First-principles data

1. trigonal Sc<sub>10</sub>As<sub>3</sub>Se<sub>3</sub> (No. 157), neutral Sc vacancy (15-fold site), relative to the pure elements, supercell of 48 atoms: PBEsol E<sub>f</sub> 1.98 eV
2. monoclinic MnAt<sub>2</sub> (No. 12), neutral Li interstitial, 36-atom simulation cell, At-rich chemical potentials: PBEsol (remark: doubtful: it includes the strain energy of another functional's geometry) E<sub>f</sub> -0.46 eV
3. monoclinic Hf<sub>4</sub>Ta<sub>2</sub>Al<sub>3</sub>C<sub>3</sub> (No. 15), neutral Al-on-Ta antisite, relative to the pure elements, supercell of 24 atoms: rMS-RPBEl (remark: doubtful: it includes the strain energy of another functional's geometry) E<sub>f</sub> 1.75 eV
4. monoclinic In<sub>4</sub>NAs<sub>3</sub> (No. 4), neutral In vacancy (site 4 of 4), relative to the pure elements, supercell of 32 atoms: MACE-MPA-0 (machine-learned potential) E<sub>f</sub> 1.05 eV